DFT results

| Crystal | Symmetry | System | Functional | Electric field gradient V_zz at the As site [10²¹ V/m²] | Arsenic quadrupole asymmetry parameter | ⁷⁵As quadrupole coupling constant [MHz] | ⁷⁵As NQR frequency [MHz] |
|---|---|---|---|---|---|---|---|
| BaRhPd4As3 | Cmcm | element: As | r2SCAN meta-GGA | 8.82 | 0.03 | 66.3 | 33.2 |